DFT results

We ran PBEsol on intermetallic HfTa$_2$W$_3$ (P-3m1) and found that its density of states N(E) averaged over approximately E$_F$ ± 0.2 eV is 0.976 states/eV per atom, its Hill-averaged shear modulus G$_H$ is 70.20 GPa, its VRH-averaged elastic modulus E is 191.6 GPa, its second-order elastic constant C$_{11}$ is 325.1 GPa, its second-order elastic constant C$_{12}$ is 186.3 GPa and its second-order elastic constant C$_{13}$ is 191.8 GPa.